DFT results

Au6AgIn2, (100) film, about 9 Å thick, with Sn for the outermost In / hybrid DFT (HSE06) / calculated band gap: 0.0 eV
(110) tetragonal BeGeAs2 surface [I-42d], 7.6 Å film / hybrid DFT (HSE06) / calculated band gap: 0.9 eV
orthorhombic MnCoGe / hybrid DFT (HSE06) / calculated band gap: 0.0 eV
trigonal SrMgZnF6 [P312] / CAM-B3LYP / calculated band gap: 10.9 eV
(10-10) trigonal Cs2ThI6 surface [P-3m1], 7.2 Å film / HISS+SOC / calculated band gap: 4.3 eV
monoclinic CaBiS2Br [C2/m] / HSE12 / calculated band gap: 3.0 eV
(100) tetragonal FeCoPt surface [I4mm], 4.0 Å film / DFT (PBEsol) / calculated band gap: 0.0 eV
(11-20) rhombohedral BaPd2Au surface [R-3m], 11.6 Å film / HISS / calculated band gap: 0.0 eV
(11-20) trigonal LaZrPd2Sb2 surface [P-3m1], 9.1 Å film / optB86b-vdW / calculated band gap: 0.0 eV
rhombohedral ordered Hf0.25Zr0.75SeH2 [R3m] / evGW0@r²SCAN / calculated band gap: 1.3 eV
BaMgAu2 [R-3m] / hybrid DFT (HSE06) / calculated band gap: 0.0 eV
La2PdO2 [I4/mmm] / HSEsol / calculated band gap: 0.4 eV